First-principles data

Compound	Symmetry	Case	Functional	Remark	Result
In2Al2P3Sb	Amm2	-	GGA-PBEsol	-	orientationally averaged effective hole mass (harmonic average) 0.182 m0; G_VRH 33.04 GPa; VRH Young's modulus 85.03 GPa; Voigt-Reuss-Hill Poisson ratio ν_VRH 0.287; theoretical Vickers hardness (H_v, empirical model) 4.988 GPa; longitudinal sound velocity v_l (polycrystalline) 5.153 km/s
Cs2LiAgCl4	P4mm	-	PBE+D3(BJ)	-	orientationally averaged effective hole mass (harmonic average) 1.814 m0; G_VRH 6.86 GPa; VRH Young's modulus 18.38 GPa; maximum phonon frequency at Γ (simulation cell) 376.4 1/cm; Voigt-Reuss-Hill Poisson ratio ν_VRH 0.341
InGaSc2O6	R3	-	GGA-PBE	-	orientationally averaged effective hole mass (harmonic average) 1.814 m0
Cs2Mg2Br2ClI3	Pm	-	GGA-PBEsol	-	orientationally averaged effective hole mass (harmonic average) 0.770 m0; mixing energy relative to Cs2Mg2Br3I3 and Cs2Mg2Cl3I3 in the Pm structure 1.587 meV/atom
tetradymite-type Bi2Se2Te	-	-	PBE+D3(BJ)	-	orientationally averaged effective hole mass (harmonic average) 0.143 m0
BaSrHfTiO6	Pmmm	-	PBEsol+U	doubtful	orientationally averaged effective hole mass (harmonic average) 1.368 m0
Ga2TeSe	P6_3mc	-	optB88-vdW	-	orientationally averaged effective hole mass (harmonic average) 0.151 m0
orthorhombic GeS	Pnma	2D form, 2 layers	rev-vdW-DF2	doubtful	orientationally averaged effective hole mass (harmonic average) 1.451 m0
AgBiCrMoO8	I-4	-	PBEsol+U	-	orientationally averaged effective hole mass (harmonic average) 4.913 m0; mixing energy relative to AgBiCr2O8 and AgBiMo2O8 in the I-4 structure -1.419 meV/atom
Bi2Te2S	R3m	2D form, 2 layers	PBE+D3(BJ)	-	orientationally averaged effective hole mass (harmonic average) 0.494 m0
CdHgMgZnSe4	Aem2	-	LDA	-	orientationally averaged effective hole mass (harmonic average) 0.163 m0
TaNbP2O10	P4mm	-	LAK	doubtful	orientationally averaged effective hole mass (harmonic average) 1.906 m0